[r²SCAN] near-interface Hf_In in an a-HfO2/a-In3GaZn2O8 stack, 6-coordinated site (all O) in amorphous In3GaZn2O8, 2.4 Å away from interface 1 (remark: one site in one model; shallow levels aren't counted): stable defect charge from VBM to CBM of amorphous In3GaZn2O8 = 1 e